Formula  Space group  Case  Functional  Result
TaNbW₂O₈  Pm, no. 6  ε_[001] = +3%, uniaxial  r²SCAN  lattice constant a 4.859 Å; lattice constant b 2.759 Å; c lattice constant 10.24 Å; mass per unit volume 9.313 g cm⁻³; average nearest-neighbor distance 1.989 Å; shortest center-to-vertex distance in the Nb coordination polyhedron 2.025 Å
HfZr₂Nb₂N₅  Immm, no. 71  (001)-plane biaxial strain: +1%  PBEsol  lattice constant a 3.179 Å; lattice constant b 4.521 Å; c lattice constant 15.72 Å; mass per unit volume 9.066 g cm⁻³; average nearest-neighbor distance 2.218 Å; shortest center-to-vertex distance in the Nb coordination polyhedron 2.195 Å
SnGe3  P3m1  +1.5% biaxial strain in the (11-20) plane  r²SCAN  lattice constant a 4.201 Å; c lattice constant 6.986 Å; mass per unit volume 5.293 g cm⁻³; average nearest-neighbor distance 2.534 Å; shortest center-to-vertex distance in the Ge coordination polyhedron 2.498 Å; longest Ge bond length in the first coordination shell 2.694 Å
Fe4CoPt2Ni  Cm  -  PBEsol  lattice constant a 8.093 Å; lattice constant b 3.694 Å; c lattice constant 7.288 Å; mass per unit volume 12.48 g cm⁻³; average nearest-neighbor distance 2.481 Å; β (conventional cell) 116.7 °
K6ZnTe4  P63mc  -1% biaxial strain in the (0001) plane  PBE  lattice constant a 10.87 Å; c lattice constant 8.565 Å; mass per unit volume 3.069 g cm⁻³; average nearest-neighbor distance 3.169 Å; shortest center-to-vertex distance in the Zn coordination polyhedron 2.744 Å; longest Zn bond length in the first coordination shell 2.763 Å
PbSn₄Se₅  I4/mmm, no. 139  -  PBE  lattice constant a 4.306 Å; c lattice constant 30.46 Å; mass per unit volume 6.332 g cm⁻³; average nearest-neighbor distance 3.014 Å; shortest center-to-vertex distance in the Se coordination polyhedron 2.997 Å; longest Se bond length in the first coordination shell 3.106 Å
FeCoPt  C2/m  +3% biaxial strain in the (100) plane  PBEsol  lattice constant a 8.496 Å; lattice constant b 2.721 Å; c lattice constant 7.534 Å; mass per unit volume 13.14 g cm⁻³; average nearest-neighbor distance 2.533 Å; shortest center-to-vertex distance in the Fe coordination polyhedron 2.511 Å
cubic perovskite potassium lead tribromide  -  -  PBEsol  lattice constant a 5.863 Å; mass per unit volume 4.005 g cm⁻³; average nearest-neighbor distance 3.174 Å
YInN₂  P3̄m1, no. 164  -  PBEsol  lattice constant a 3.381 Å; c lattice constant 16.29 Å; mass per unit volume 7.162 g cm⁻³; average nearest-neighbor distance 2.372 Å; shortest center-to-vertex distance in the In coordination polyhedron 2.358 Å; longest In bond length in the first coordination shell 2.360 Å
Ti₂N₂O  Cc, no. 9  -  PBE  lattice constant a 8.778 Å; lattice constant b 5.166 Å; c lattice constant 5.563 Å; mass per unit volume 4.359 g cm⁻³; average nearest-neighbor distance 1.888 Å; β (conventional cell) 122.4 °
Hf₂TiGeO₈  P2, no. 3  ε_[001] = -1.5%, uniaxial  r²SCAN  lattice constant a 5.430 Å; lattice constant b 5.468 Å; c lattice constant 5.605 Å; mass per unit volume 6.809 g cm⁻³; average nearest-neighbor distance 1.930 Å; shortest center-to-vertex distance in the Hf coordination polyhedron 2.032 Å
Mg₂SnGeO₆  R3, no. 146  4 GPa  PBEsol  lattice constant a 5.098 Å; c lattice constant 13.71 Å; mass per unit volume 5.423 g cm⁻³; average nearest-neighbor distance 1.944 Å